Compound & Space group & System & experiment & Functional & Remark & Result \\
\hline
YAlO$_{2}$S & No. 99 & - & - & GGA-PBEsol & - & orientationally averaged refractive index in the long-wavelength limit 2.161; double refraction (n$_{e}$ − n$_{o}$) -0.014 \\
NaMg2AlS4 & I-42m & - & - & GGA-PBEsol & - & orientationally averaged refractive index in the long-wavelength limit 2.031; double refraction (n$_{e}$ − n$_{o}$) 0.019 \\
HfGeO4 & I41/amd & - & - & GGA-PBEsol & - & orientationally averaged refractive index in the long-wavelength limit 2.076; double refraction (n$_{e}$ − n$_{o}$) 0.126 \\
ZnSiN2 & I-42d & - & ZnSiN2 (Pna21): refractive index 2.205 (film, at 676.4 nm, along c, TE max guided mode, assumed to be n_z) & GGA-PBEsol & - & orientationally averaged refractive index in the long-wavelength limit 2.286; double refraction (n$_{e}$ − n$_{o}$) -0.031 \\
Pb2HfZrO6 & P1 & - & - & GGA-PBEsol & - & orientationally averaged refractive index in the long-wavelength limit 2.470 \\
NaAlSe$_{2}$ & No. 160 & - & - & GGA-PBEsol & - & orientationally averaged refractive index in the long-wavelength limit 2.552; double refraction (n$_{e}$ − n$_{o}$) -0.360 \\
ZnHfO3 & R-3 & - & - & GGA-PBEsol & - & orientationally averaged refractive index in the long-wavelength limit 2.185; double refraction (n$_{e}$ − n$_{o}$) -0.132 \\
Y$_{2}$VAsO$_{8}$ & No. 119 & - & - & GGA-PBEsol & - & orientationally averaged refractive index in the long-wavelength limit 1.988; double refraction (n$_{e}$ − n$_{o}$) 0.179 \\
Li2GaAlO4 & I-4 & - & - & GGA-PBEsol & - & orientationally averaged refractive index in the long-wavelength limit 1.758; double refraction (n$_{e}$ − n$_{o}$) 0.033 \\
RbNa$_{2}$CuO$_{2}$ & No. 139 & - & - & GGA-PBEsol & - & orientationally averaged refractive index in the long-wavelength limit 1.894; double refraction (n$_{e}$ − n$_{o}$) 0.054 \\
ZrSn$_{2}$O$_{6}$ & No. 162 & - & - & GGA-PBEsol & - & orientationally averaged refractive index in the long-wavelength limit 2.191; double refraction (n$_{e}$ − n$_{o}$) -0.055 \\
NaLiMgS$_{2}$ & No. 156 & - & - & GGA-PBEsol & - & orientationally averaged refractive index in the long-wavelength limit 2.011; double refraction (n$_{e}$ − n$_{o}$) 0.007 \\
MgV$_{2}$O$_{6}$ (magnesium metavanadate) & No. 12 & -1.2% uniaxial strain along [100] & - & GGA-PBEsol & - & orientationally averaged refractive index in the long-wavelength limit 2.034 \\
Sr2MgSe3 & P-3m1 & - & - & GGA-PBEsol & - & orientationally averaged refractive index in the long-wavelength limit 2.437; double refraction (n$_{e}$ − n$_{o}$) 0.010 \\
AgAlSiTe$_{4}$ & No. 82 & - & - & GGA-PBEsol & - & orientationally averaged refractive index in the long-wavelength limit 3.287 \\
LiNbO3-type magnesium titanate & - & - & MgTiO3 (geikielite (hexagonal), R-3): refractive index 2.19 (mean index) & GGA-PBEsol & - & orientationally averaged refractive index in the long-wavelength limit 2.271; double refraction (n$_{e}$ − n$_{o}$) -0.110 \\
KIrO$_{2}$ & No. 194 & - & - & GGA-PBEsol & - & orientationally averaged refractive index in the long-wavelength limit 2.506 \\
ordered Mg$_{0.5}$Hg$_{0.5}$O & No. 166 & - & - & GGA-PBEsol & - & orientationally averaged refractive index in the long-wavelength limit 2.324; double refraction (n$_{e}$ − n$_{o}$) 0.318 \\
RbKZnO2 & I4mm & - & - & GGA-PBEsol & - & orientationally averaged refractive index in the long-wavelength limit 1.720 \\
BeCdSe$_{2}$ & No. 122 & - & - & GGA-PBEsol & - & orientationally averaged refractive index in the long-wavelength limit 2.643 \\
AgAlSiSe$_{4}$ & No. 82 & - & - & GGA-PBEsol & - & orientationally averaged refractive index in the long-wavelength limit 2.754 \\
ZnSnSeO$_{6}$ & No. 149 & on the lattice of CdSnSeO6 & - & GGA-PBEsol & doubtful: two programs disagree under PBEsol & orientationally averaged refractive index in the long-wavelength limit 2.285 \\
MgInAlSe$_{4}$ & No. 82 & - & - & GGA-PBEsol & - & orientationally averaged refractive index in the long-wavelength limit 2.498 \\
InGa3N4 & Pmm2 & - & - & AM05 & doubtful & orientationally averaged refractive index in the long-wavelength limit 2.664 \\